First-principles data

Within PET-OMAD-S (machine-learned potential), W2RuPt in Cmmm is found to have a bulk modulus B of 308 GPa. tetragonal NbIr2Cu in I4/mmm was studied in PET-OMat-S (machine-learned potential), where its formation energy per atom equals -0.36 eV per atom.